r2SCAN+rVV10 predicts that a (112̄0)-oriented CdGaSbS surface (R3m) has a VBM depth below vacuum of 5.12 eV.
r2SCAN meta-GGA gives Y32Si45 (Cmm2) (no spin) a mean atomic volume of 20.4 Å³/atom.